Q³ α-cristobalite SiO₂(101) surface (4.9 SiOH nm⁻²), band of the antisymmetric Si-C stretch of CH3 bonded to Si (mixed with the rock of CH3 bonded to Si; one mode per cell) at the reacting site before the step O-SiMe3* + InMe3 → O-InMe2* + SiMe4 (earlier: SiMe3(NMe2) binds at O-H and loses NMe2 as HNMe2), 1.6 nm² cell / DFT-PBEsol (remark: not checked against measurements; less sure, as it couples to atoms that were held; rough, from few k-points) / IR intensity per cell summed over both in-plane directions 5.9 km/mol